Calculated properties

r2SCAN meta-GGA gives 6H-BaRuO3 [P63/mmc, no. 194] (T = 300 K) a frequency below which heat is carried (50%) of 58 cm-1 and a frequency below which heat is carried (90%) of 197 cm-1. r2SCAN meta-GGA predicts that orthorhombic K2PtS2 [Immm, no. 71] (T = 300 K) has a frequency below which heat is carried (50%) of 61 cm-1 and a frequency below which heat is carried (90%) of 130 cm-1. r2SCAN meta-GGA gives monoclinic ordered Ba1.5Sr0.5MgSi2O7 [Cm, no. 8] (T = 600 K) a frequency below which heat is carried (50%) of 54 cm-1 and a frequency below which heat is carried (90%) of 486 cm-1. r2SCAN meta-GGA predicts that monoclinic CsLuW2O8 [P2/c, no. 13] (T = 300 K) has a frequency below which heat is carried (50%) of 49 cm-1 and a frequency below which heat is carried (90%) of 283 cm-1. r2SCAN+rVV10 predicts that rhombohedral Sr3US6 [R-3c, no. 167] (T = 600 K) has a frequency below which heat is carried (50%) of 37 cm-1 and a frequency below which heat is carried (90%) of 177 cm-1. r2SCAN+U gives cubic Ba2NiIrO6 [Fm-3m, no. 225] (T = 600 K) a frequency below which heat is carried (50%) of 71 cm-1 and a frequency below which heat is carried (90%) of 159 cm-1. r2SCAN+rVV10 gives trigonal GaSiS3 [P-31m, no. 162] (T = 300 K) a frequency below which heat is carried (50%) of 43 cm-1 and a frequency below which heat is carried (90%) of 143 cm-1. r2SCAN meta-GGA predicts that trigonal BaNbSbO6 [P-31c, no. 163] (T = 600 K) has a frequency below which heat is carried (50%) of 57 cm-1 and a frequency below which heat is carried (90%) of 271 cm-1. r2SCAN meta-GGA predicts that tetragonal ordered Mg0.875Cd0.0625Zn0.0625O [P4/mmm, no. 123] (T = 600 K) has a frequency below which heat is carried (50%) of 65 cm-1 and a frequency below which heat is carried (90%) of 285 cm-1. r2SCAN meta-GGA predicts that tetragonal ZnBeS2 [I-42d, no. 122] (T = 600 K) has a frequency below which heat is carried (50%) of 56 cm-1 and a frequency below which heat is carried (90%) of 107 cm-1. r2SCAN meta-GGA gives trigonal InAl2F9 [P321, no. 150] (T = 600 K) a frequency below which heat is carried (50%) of 66 cm-1 and a frequency below which heat is carried (90%) of 376 cm-1. r2SCAN meta-GGA gives BaSi2B2O8 [Pnma] (at 300 K) a frequency below which heat is carried (50%) of 59 cm-1 and a frequency below which heat is carried (90%) of 355 cm-1. r2SCAN meta-GGA gives monoclinic Lu2Ti2O7 [C2/m, no. 12] (T = 600 K) a frequency below which heat is carried (50%) of 53 cm-1 and a frequency below which heat is carried (90%) of 344 cm-1. r2SCAN meta-GGA predicts that monoclinic Y2CrO6 [C2/c, no. 15] (T = 300 K) has a frequency below which heat is carried (50%) of 72 cm-1 and a frequency below which heat is carried (90%) of 394 cm-1. r2SCAN meta-GGA predicts that sulvanite-type Cu3TaSe4 (T = 600 K) has a frequency below which heat is carried (50%) of 29 cm-1 and a frequency below which heat is carried (90%) of 56 cm-1. r2SCAN+rVV10 gives monoclinic Ag2As2Se5 [C2/m, no. 12] (T = 300 K) a frequency below which heat is carried (50%) of 32 cm-1 and a frequency below which heat is carried (90%) of 132 cm-1. r2SCAN+rVV10 predicts that monoclinic As2Se3 [P21/c, no. 14] (T = 300 K) has a frequency below which heat is carried (50%) of 37 cm-1 and a frequency below which heat is carried (90%) of 83 cm-1. r2SCAN+U predicts that WOF3 [P212121] (at 600 K) has a frequency below which heat is carried (50%) of 43 cm-1 and a frequency below which heat is carried (90%) of 769 cm-1. r2SCAN+rVV10 gives orthorhombic BaMgMnTe3 [Cmcm, no. 63] (T = 300 K) a frequency below which heat is carried (50%) of 38 cm-1 and a frequency below which heat is carried (90%) of 85 cm-1. r2SCAN meta-GGA predicts that tetragonal La2Zr2O5Se2 [I4/mmm, no. 139] (T = 600 K) has a frequency below which heat is carried (50%) of 60 cm-1 and a frequency below which heat is carried (90%) of 267 cm-1. r2SCAN meta-GGA predicts that orthorhombic ordered Mg0.5Hg0.5S [Pna21, no. 33] (T = 300 K) has a frequency below which heat is carried (50%) of 25 cm-1 and a frequency below which heat is carried (90%) of 166 cm-1. r2SCAN meta-GGA predicts that CrB-type NiB (T = 600 K) has a frequency below which heat is carried (50%) of 121 cm-1 and a frequency below which heat is carried (90%) of 217 cm-1. r2SCAN meta-GGA gives trigonal AgPd2S3 [P-3m1, no. 164] (T = 600 K) a frequency below which heat is carried (50%) of 42 cm-1 and a frequency below which heat is carried (90%) of 251 cm-1. r2SCAN meta-GGA predicts that triclinic LuMoO4Cl [P-1, no. 2] (T = 300 K) has a frequency below which heat is carried (50%) of 44 cm-1 and a frequency below which heat is carried (90%) of 191 cm-1. r2SCAN+rVV10 predicts that WMoTe3Se [P-6m2] (at 600 K) has a frequency below which heat is carried (50%) of 56 cm-1 and a frequency below which heat is carried (90%) of 95 cm-1. r2SCAN+U gives tetragonal Cr2TiO4 [I41/amd, no. 141] (T = 600 K) a frequency below which heat is carried (50%) of 93 cm-1 and a frequency below which heat is carried (90%) of 317 cm-1. r2SCAN meta-GGA predicts that Sc3IrO6 [R-3] (at 300 K) has a frequency below which heat is carried (50%) of 72 cm-1 and a frequency below which heat is carried (90%) of 198 cm-1. r2SCAN meta-GGA predicts that orthorhombic Ca2MgAsP [Cmc21, no. 36] (T = 600 K) has a frequency below which heat is carried (50%) of 58 cm-1 and a frequency below which heat is carried (90%) of 153 cm-1. r2SCAN meta-GGA gives Ti3Ni4Bi4 [I-42m] (at 600 K) a frequency below which heat is carried (50%) of 44 cm-1 and a frequency below which heat is carried (90%) of 88 cm-1. r2SCAN meta-GGA gives tetragonal YSF (T = 300 K) a frequency below which heat is carried (50%) of 90 cm-1 and a frequency below which heat is carried (90%) of 235 cm-1. r2SCAN meta-GGA predicts that orthorhombic CaYRh2Zn [Imm2, no. 44] (T = 300 K) has a frequency below which heat is carried (50%) of 56 cm-1 and a frequency below which heat is carried (90%) of 114 cm-1. r2SCAN meta-GGA predicts that rhombohedral Ca3YRhO6 [R-3c, no. 167] (T = 300 K) has a frequency below which heat is carried (50%) of 82 cm-1 and a frequency below which heat is carried (90%) of 263 cm-1.